Simulation summary

hydroxylated bixbyite In2O3(111), with 3.4 bridging OH per nm², surface In atom (bonded to 5 O, and to O of the adsorbate; 1.3 Å below the adsorbate-free surface's top heavy atom; one of 3 alike) beside the adsorbed product of the step OH* + H2O2 → OOH* + H2O, coverage 0.56 per nm² by PBEsol ΔSCF on r2SCAN+rVV10 geometries (remark: its calibration, in a metal, may not carry over; the product may have lower forms) -> In 3d5/2 binding energy (referenced to the vacuum level of the adsorbate-free surface, calibrated to one measured line) 448.59 eV
clean InP(110) slab, surface In atom (bonded to 3 P, and to N of the adsorbate; 0.3 Å below the adsorbate-free surface's top heavy atom) beside intact adsorbed SiMe2(NMe2)2, θ = 0.68 nm⁻² by HSE06 ΔSCF on r2SCAN+rVV10 geometries (remark: its lab check passed, but had no case like this; its calibration, in a metal, may not carry over) -> In 3d5/2 binding energy (referenced to the vacuum level of the adsorbate-free surface, calibrated to one measured line) 449.24 eV
clean TiN(100) slab, In atom (bonded to 3 Cl) of intact adsorbed InCl3, θ = 0.86 nm⁻² by PBEsol ΔSCF on r2SCAN+rVV10 geometries (remark: its lab check passed, but had no case like this; partly dissociated, with a bond stretched by over 18%; its calibration, in a metal, may not carry over; a charge-transfer final state, so the main line may lie higher) -> binding energy of the In 3d5/2 photoemission line (zero at the Fermi level, calibrated using one measured line) 445.03 eV
clean InAs(110) slab, surface In atom (bonded to 3 As, and to N of the adsorbate; 0.2 Å below the adsorbate-free surface's top heavy atom) beside the adsorbed product of the step NH3 → NH2* + H* (NH3 dissociates at a bond to H), θ = 0.64 nm⁻² by r2SCAN ΔSCF on r2SCAN+rVV10 geometries (remark: its lab check passed, but had no case like this; its calibration, in a metal, may not carry over; the product may have lower forms) -> In 3d5/2 binding energy (referenced to the vacuum level of the adsorbate-free surface, calibrated to one measured line) 448.72 eV